Computed values

Q: What does TM give for the (110) facet of tetragonal ordered Mg₀.₅Zn₀.₅S (I-42d, no. 122) (9.8 Å thick) (remark: doubtful: it includes the strain energy of another functional's geometry)?
A: The surface energy σ is 0.63 J/m².

Task: estimate the HISS result for Sr2TaNb4CO8 (Fmm2) (middle pair) (remark: doubtful: it includes the strain energy of another functional's geometry).
Answer: pair binding energy (negative = bound) 0.525 eV

Q: What does HSEsol give for the (100) facet of tetragonal Ag₅BrF₄ (I4/m, no. 87) (7.8 Å thick) (remark: doubtful: the cells may differ in a second way, such as a distortion that only some of them made, so their differences needn't come from the stated change)?
A: The calculated E_g (direct) is 2.131 eV.

Q: What does MACE-MPA-0 (machine-learned potential) give for monoclinic CGe₂Si₂ (Cm, no. 8)?
A: The VRH shear modulus G is 41.54 GPa, the VRH-averaged elastic modulus E is 110.1 GPa, the Poisson's ratio (Voigt–Reuss–Hill average) is 0.325, the Vickers hardness H_V from an empirical formula is 6.272 GPa, the longitudinal wave speed c_L in a polycrystal is 6.151 km s⁻¹ and the transverse wave speed c_T in a polycrystalline solid is 3.131 km s⁻¹.

Task: estimate the DFT-LDA result for the (110) surface of LiAlO2 (I41/amd) (6.9 Å film).
Answer: electron affinity χ 2.41 eV

Task: estimate the r2SCAN meta-GGA result for the (11-20) facet of hexagonal ordered ZnW₀.₅Mo₀.₅N₂ (P-6m2, no. 187) (7.2 Å thick).
Answer: surface energy σ 2.70 J/m²

Q: What does r2SCAN meta-GGA give for the (100) facet of tetragonal P₃Pd₂Pt₂Sr₂ (I-4m2, no. 119) (6.3 Å thick)?
A: The mean density of states in a window of roughly ±0.2 eV centred on E_F is 0.494 states/eV per atom.

Task: estimate the r2SCAN meta-GGA result for a neutral Pd vacancy in Pt2PdZn4 (I4/mmm) (28-atom cell, from the pure elements).
Answer: formation enthalpy 0.84 eV

Task: estimate the DFT (PBEsol) result for a germanium atom occupying a platinum lattice site in cubic AlPt₃ (site fraction 1/24).
Answer: substitutional energy -0.47 eV

Task: estimate the MACE-MPA-0 (machine-learned potential) result for rhombohedral ordered ZnSi₀.₂₅Ge₀.₇₅O₃ (R3, no. 146).
Answer: mean atomic volume 9.6 Å³/atom

Q: What does r2SCAN meta-GGA give for neutral magnesium on the lanthanum site in hexagonal CaLaMg₆ (P-6m2, no. 187) (simulation box of 48 atoms)?
A: The mean density of states in a window of roughly ±0.4 eV centred on E_F is 0.659 states/eV per atom.

Task: estimate the DFT (PBEsol) result for a neutral In vacancy (site 1 of 2) in RbScIn2Cl6 (R3) (30-atom cell, from the pure elements).
Answer: formation enthalpy 0.60 eV

Q: What does HSE06 hybrid DFT give for Fe substituting for Pt (next to 8 Co, 2 Nb and 2 Ti) in Ti2NbCo6Pt3 (Pm) (1 in 6)?
A: The mean density of states in a window of roughly ±0.4 eV centred on E_F is 0.276 states/eV per atom, the spin polarisation of the electronic states near the Fermi level is -11.13 %, the total magnetic moment per cell is 11.45 μB and the largest atomic spin magnetic moment is 2.697 μB.

Task: estimate the HSE12 result for the (110) facet of tetragonal Al₅Rh₄Ru (P4/mmm, no. 123) (8.4 Å thick).
Answer: vacuum work function 4.72 eV

Task: estimate the r²SCAN+rVV10 result for a manganese atom occupying a cobalt lattice site in orthorhombic CoCuGaO₄ (Imma, no. 74) (site fraction 1/4) (remark: not the ground state; doubtful).
Answer: mean density of states in a window of roughly ±0.4 eV centred on E_F 0.300 states/eV per atom, spin polarisation of the electronic states near the Fermi level -31.70 %, total magnetic moment per cell 14.09 μB and largest atomic spin magnetic moment 3.789 μB

Q: What does HSEsol give for a neutral strontium vacancy defect in tetragonal MgO₆RhSr₂ (I4/m, no. 87) (simulation box of 30 atoms) (remark: not the ground state)?
A: The total magnetic moment per cell is 11 μB and the largest atomic spin magnetic moment is 1.424 μB.